First-principles data

Compound, Space group, Case, Method, Remark, Result
pristine surface of amorphous Al2O3, -, "surface O atom (bonded to 2 Al, and to Ti of the adsorbate; 0.2 Å above the adsorbate-free surface's top heavy atom) beside intact adsorbed TiCl4, coverage = 0.90/nm2", r2SCAN on r2SCAN+rVV10 geometries, "one small patch, and a learned potential made the glass; at best metastable, as a reacted form is lower", "net Bader charge of the oxygen atom in the ground state -1.45 e; final-state Bader charge of O, including the core-hole charge -0.88 e"
clean (110)-oriented InAs surface, -, "O atom (in ClMoO2; bonded to Mo, and to In of the surface; one of 2 alike) of the adsorbed product of the step MoO2Cl2 → MoO2Cl* + Cl*, coverage = 0.64/nm2", r2SCAN on r2SCAN+rVV10 geometries, "the product may have lower forms; less sure, as electrons probably drifted into a level that the hole pulls down", "final-state Bader charge of O, including the core-hole charge -0.64 e; increase in the adsorbate's Bader electron population with the core hole (an overestimate of the charge transfer) 0.60"
wurtzite ZnO, P63mc, "Ag on Zn's site next to Si on Zn's site, charge +1", DFT-r2SCAN, -, "O Bader charge (one atom, 1.2 Å from the defect center) -1.49 e; O Bader charge (one atom, 2.3 Å from the defect center) -1.49 e; O Bader charge (one atom, 2.4 Å from the defect center) -1.49 e; O Bader charge (one atom, 2.7 Å from the defect center) -1.24 e; O Bader charge (one atom, 2.8 Å from the defect center) -1.24 e; O Bader charge (one atom, 3.2 Å from the defect center) -1.49 e"
Cu2O, Pn-3m, "Zn on Cu's site, charge -1, atom: O with 3 Cu at 1.83 to 1.88 Å and 1 Zn at 1.98 Å, 2.0 Å from the defect", DFT-r2SCAN, -, net Bader charge on O in the ground state -1.13 e; Δq_Bader(O) relative to the pristine bulk -0.03 e
monoclinic hafnia, "P21/c, monoclinic", "copper-lanthanum pair (Cu_i–La_Hf), q = -2", DFT-r2SCAN, -, "O Bader charge (one atom, 1.7 Å from the defect center) -1.26 e; O Bader charge (one atom, 2.0 Å from the defect center) -1.35 e; Bader charge on a single O atom at 2.4 Å from the defect centre, the lower of 2 distinct values there -1.36 e; O QTAIM charge (single atom, 2.4 Å from the defect centre, higher-valued of 2 site types there) -1.30 e; O Bader charge (one atom, 2.5 Å from the defect center) -1.31 e; Bader charge on a single Hf atom at 2.7 Å from the defect centre, the lower of 2 distinct values there 2.48 e"
monoclinic zirconium dioxide, "P21/c, monoclinic", "calcium-aluminum pair (Ca_Zr–Al_Zr), q = -3", DFT-r2SCAN, -, "Bader charge of one O atom 3.1 Å from the defect center (3rd highest of 3 distinct values at that distance) -1.43 e; Bader atomic charge of a single oxygen atom located 3.1 Å from the centre of the defect, ranked 2nd highest by value of 3 types at that distance -1.35 e; Bader charge of one O atom 3.1 Å from the defect center (highest of 3 distinct values at that distance) -1.29 e; O Bader charge (one atom, 3.2 Å from the defect center) -1.30 e; O Bader charge (one atom, 3.4 Å from the defect center) -1.30 e; O Bader charge (one atom, 3.5 Å from the defect center) -1.43 e"
"hydroxylated α-cristobalite SiO2(101) (single silanols, 4.9 OH/nm²)", -, "O atom (in FeHO; bonded to H and Fe; accepting an H bond from O) of the adsorbed product of the step O-Fe(C5H5)* + H2O → O-Fe(OH)* + CpH (earlier: FeCp2 binds at O-H and loses Cp as CpH), coverage = 0.61/nm2", r2SCAN on r2SCAN+rVV10 geometries, the product may have lower forms, "net Bader charge of the oxygen atom in the ground state -1.28 e; final-state Bader charge of O, including the core-hole charge -0.76 e; increase in the adsorbate's Bader electron population with the core hole (an overestimate of the charge transfer) 0.24"
bare W(110), -, "O atom (bonded to C, and to 2 W of the surface; one of 2 alike) of intact adsorbed W(CO)6, coverage 0.88 per nm²", r2SCAN on r2SCAN+rVV10 geometries, "partly dissociated, with a bond stretched by over 18%; at best metastable, as a reacted form is lower", "net Bader charge of the oxygen atom in the ground state -1.13 e; final-state Bader charge of O, including the core-hole charge -0.75 e; increase in the adsorbate's Bader electron population with the core hole (an overestimate of the charge transfer) 0.81"